Computed values

formula	symmetry	case	theory	remark	result
Ti4CuBi2	I4/mcm	-	optPBE-vdW	-	average DOS within approximately ±0.4 eV of the Fermi level 1.276 states/eV per atom
GaAl3Sb4	No. 9	silicon atom occupying an aluminum lattice site (site 1 of 3), 1 in 12	r2SCAN meta-GGA	-	lattice constant a 8.807 Å; length of lattice vector b 17.39 Å; unit cell dimension c 7.537 Å; mean dopant–neighbour distance over the 4 closest atoms 2.651 Å; volume change per atom -0.091 %
Cd2HgZnTe4	Amm2	Cu substituting for Zn, 1 in 4	r2SCAN meta-GGA	doubtful	substitution energy 1.28 eV
ScBiSb2Se6	Cm	sheet, 2 layers	HSE06+D3	doubtful	IP 5.17 eV
In2BiO5	C2/c	Cl substituting for O (next to 2 Bi and 2 In), 1 in 20	MACE-MPA-0 (machine-learned potential)	-	substitution energy 0.72 eV
MgPt2Al	No. 139	(100)-oriented surface, 6.1 Å film	HSE06 hybrid DFT	-	average DOS within approximately ±0.2 eV of the Fermi level 0.330 states/eV per atom
InBi	P4/nmm	(101) surface, 3.5 Å film	HSE06 hybrid DFT	-	calculated band gap 0.00 eV
Ca5Pt2	No. 2	yttrium atom occupying a calcium lattice site (10-fold site), 1 in 20	r2SCAN meta-GGA	-	lattice constant a 6.672 Å; length of lattice vector b 7.619 Å; unit cell dimension c 8.676 Å; mean dopant–neighbour distance over the 2 closest atoms 2.797 Å; volume change per atom -0.168 %
FePd3Pt	No. 8	-	MACE-MPA-0 (machine-learned potential)	-	bulk modulus B 183 GPa
BaMg2AuSi	No. 107	indium atom occupying a gold lattice site, 1 in 5	HSE12s	-	average DOS within approximately ±0.4 eV of the Fermi level 0.343 states/eV per atom
TcP3	No. 62	(010)-oriented surface, 4.6 Å film	r2SCAN meta-GGA	-	surface energy per unit area 1.59 J/m2
Ge5Si4C	No. 44	neutral silicon monovacancy (site 2 of 4), 50-atom cell	HISS	doubtful: the average over energy may be far from the value at the Fermi level itself, and can even change the other way	average DOS within approximately ±0.4 eV of the Fermi level 0.027 states/eV per atom
Mg2LaSnGe	No. 107	-	HSE06 hybrid DFT	-	calculated band gap 0.00 eV
RbScHgF6	No. 149	-	GW (G0W0 from HSE06)	-	calculated largest energy gap near the Fermi level 7.626 eV; calculated gap between the highest occupied and lowest unoccupied levels 7.626 eV
GaAl4As2Sb3	No. 8	-	r2SCAN meta-GGA	-	lattice constant a 21.98 Å; length of lattice vector b 4.223 Å; unit cell dimension c 5.948 Å
In2TeSe	No. 164	-	GW (G0W0 from r2SCAN)	-	calculated largest energy gap near the Fermi level 0.864 eV; calculated gap between the highest occupied and lowest unoccupied levels 0.864 eV